DFT results

4H-silicon carbide, fluorine incorporated on the carbon sublattice, 4H structure, h site of the C sublattice, defect charge +3, scattering by free carriers omitted, mean over directions; r²SCAN + T-matrix and Boltzmann transport (remark: this method missed its lab check on dopants that give free carriers; the defect's scattering is probably a little low; rough, as a distortion around the defect is nearly unstable); defect concentration at which κ_latt(300 K) is 10% below its defect-free value 2.3e+18 per cm³; defect concentration at which κ_latt(300 K) is 50% below its defect-free value 6.1e+19 per cm³
cubic diamond (carbon), rhenium at a substitutional site, charge state -1, free-carrier scattering neglected; r²SCAN + T-matrix and Boltzmann transport (remark: this method missed its lab check on dopants that give free carriers); defect concentration at which κ_latt(300 K) is 10% below its defect-free value 1.1e+18 per cm³; defect concentration at which κ_latt(300 K) is 50% below its defect-free value 1.6e+19 per cm³
hexagonal gallium nitride, titanium incorporated on the gallium sublattice, charge state +1, free-carrier scattering neglected, directionally averaged; HSE06 (partly with r²SCAN force constants) + T-matrix and Boltzmann transport (remark: the same calculation in r2SCAN missed its lab check on dopants that give free carriers; the defect's scattering is probably a little low; from a small supercell, whose images affect the defect strongly); defect concentration at which κ_latt(300 K) is 10% below its defect-free value 3e+19 per cm³; defect concentration at which κ_latt(300 K) is 50% below its defect-free value 5.2e+20 per cm³
wurtzite aluminum nitride (P63mc, #186), magnesium interstitial, charge state +2, free-carrier scattering neglected, directionally averaged; r²SCAN + T-matrix and Boltzmann transport (remark: this method missed its lab check on dopants that give free carriers; the defect's scattering is probably a little low); defect concentration at which κ_latt(300 K) is 10% below its defect-free value 7.7e+18 per cm³; defect concentration at which κ_latt(300 K) is 50% below its defect-free value 1.2e+20 per cm³
periclase (magnesium oxide), lithium interstitial, charge state +1, free-carrier scattering neglected; HSE06 (partly with r²SCAN force constants) + T-matrix and Boltzmann transport (remark: the same calculation in r2SCAN missed its lab check on dopants that give free carriers; the defect's scattering is probably a little low); defect concentration at which κ_latt(300 K) is 10% below its defect-free value 3.7e+19 per cm³; defect concentration at which κ_latt(300 K) is 50% below its defect-free value 5.9e+20 per cm³
corundum (alumina), gallium incorporated on the aluminum sublattice, q = -2, Ga displaced from the lattice site, without electron-phonon scattering, isotropic average; PBEsol (partly with r²SCAN force constants) + T-matrix and Boltzmann transport (remark: the same calculation in r2SCAN missed its lab check on dopants that give free carriers; the defect's scattering is probably a little low; may not be converged in the phonon mesh); defect concentration at which κ_latt(300 K) is 10% below its defect-free value 1.8e+19 per cm³; defect concentration at which κ_latt(300 K) is 50% below its defect-free value 2.9e+20 per cm³
zincblende GeSi, aluminum incorporated on the germanium sublattice, ordered host, defect in charge state -1, excluding free-carrier scattering; r²SCAN + T-matrix and Boltzmann transport (remark: this method missed its lab check on dopants that give free carriers; the real, disordered material conducts heat much less well); defect concentration at which κ_latt(300 K) is 10% below its defect-free value 2e+19 per cm³; defect concentration at which κ_latt(300 K) is 50% below its defect-free value 2.5e+20 per cm³
cubic indium phosphide (F-43m, #216), cobalt incorporated on the indium sublattice, q = -1, 3 unpaired spins, without phonon-carrier scattering; r²SCAN + T-matrix and Boltzmann transport (remark: this method missed its lab check on dopants that give free carriers; the defect's scattering is probably a little low; leaves out scattering by the defect's spin or reorientation); defect concentration at which κ_latt(300 K) is 10% below its defect-free value 1e+19 per cm³; defect concentration at which κ_latt(300 K) is 50% below its defect-free value 1.4e+20 per cm³
beta-gallium oxide (C2/m, #12), tungsten incorporated on the gallium sublattice, Ga_oct site, charge state +3, scattering by free carriers not included, isotropic average; HSE06 (partly with r²SCAN force constants) + T-matrix and Boltzmann transport (remark: the same calculation in r2SCAN missed its lab check on dopants that give free carriers; the defect's scattering is probably a little low; the change in the bonds probably reaches beyond the atoms calculated); defect concentration at which κ_latt(300 K) is 10% below its defect-free value 9.6e+18 per cm³; defect concentration at which κ_latt(300 K) is 50% below its defect-free value 1.7e+20 per cm³
ZnInGaO4 (indium gallium zinc oxide) (R3m, #160), arsenic incorporated on the gallium sublattice, charge-neutral defect, ordered configuration, averaged over crystal directions; HSE06 (partly with r²SCAN force constants) + T-matrix and Boltzmann transport (remark: the same calculation in r2SCAN missed its lab check; the real, disordered material conducts heat much less well); defect concentration at which κ_latt(300 K) is 10% below its defect-free value 1.4e+19 per cm³; defect concentration at which κ_latt(300 K) is 50% below its defect-free value 3.4e+20 per cm³
diamond cubic Si (Fd-3m), Mg on Si's site, charge -2, no free-carrier scattering; HSE06 (partly with r²SCAN force constants) + T-matrix and Boltzmann transport (remark: the same calculation in r2SCAN missed its lab check on dopants that give free carriers); defect concentration at which κ_latt(300 K) is 10% below its defect-free value 6.1e+18 per cm³; defect concentration at which κ_latt(300 K) is 50% below its defect-free value 1.3e+20 per cm³
wurtzite zinc oxide, copper interstitial, charge state +1, free-carrier scattering neglected, directionally averaged; r²SCAN + T-matrix and Boltzmann transport (remark: this method missed its lab check on dopants that give free carriers; the defect's scattering is probably a little low); defect concentration at which κ_latt(300 K) is 10% below its defect-free value 7.9e+18 per cm³; defect concentration at which κ_latt(300 K) is 50% below its defect-free value 1.4e+20 per cm³
3C-gallium phosphide, zirconium incorporated on the gallium sublattice, charge state +1, free-carrier scattering neglected; r²SCAN + T-matrix and Boltzmann transport (remark: this method missed its lab check on dopants that give free carriers; the defect's scattering is probably a little low); defect concentration at which κ_latt(300 K) is 10% below its defect-free value 2.3e+18 per cm³; defect concentration at which κ_latt(300 K) is 50% below its defect-free value 4e+19 per cm³